Computed values

DFT-r2SCAN gives Fe5NiIr4 in P4/mmm an iron 3d density of states at the Fermi energy per eV per iron atom of 0.30, a nickel 3d density of states at the Fermi energy per eV per nickel atom of 0.53 and an iridium 5d density of states at the Fermi energy per eV per iridium atom of 0.26.
DFT-r2SCAN predicts that ScZr5C6 in No. 12 has a scandium 3d density of states at the Fermi energy per eV per scandium atom of 0.15, a zirconium 4d density of states at the Fermi energy per eV per zirconium atom of 0.13 and a carbon 2p density of states at the Fermi energy per eV per carbon atom of 0.33.
DFT-r2SCAN gives Zn4TlP3 in R-3m a zinc 3d density of states at the Fermi energy per eV per zinc atom of 0.004, a thallium 6s density of states at the Fermi energy per eV per thallium atom of 0.030, a thallium 6p density of states at the Fermi energy per eV per thallium atom of 0.097 and a phosphorus 3p density of states at the Fermi energy per eV per phosphorus atom of 0.085.
r²SCAN+U predicts that CoPtCrO6 in C2/c has a cobalt 3d density of states at the Fermi energy per eV per cobalt atom of 0.19, a platinum 5d density of states at the Fermi energy per eV per platinum atom of 0.23, a chromium 3d density of states at the Fermi energy per eV per chromium atom of 0.35 and an oxygen 2p density of states at the Fermi energy per eV per oxygen atom of 0.17.